amorphous SiO$_{2}$ surface bearing 4.1 OH groups per nm², reaction O-H* + MoCl5 → O-MoCl4* + HCl at a full inhibitor layer of 1,3-dimethylimidazol-2-ylidene (bound by IMe + H* → C5H9N2*; 0.7 per nm²), lateral cell area: 1.45 nm² by r²SCAN+rVV10 (remark: one patch of a glass that a learned potential made; the slab has a lower form) => transition-state Bader charge of the reacting O atom -1.39 e, transition-state Bader charge of the reacting H atom 0.49 e, transition-state Bader charge of the reacting Mo atom 2.18 e, transition-state Bader charge of the reacting Cl atom -0.54 e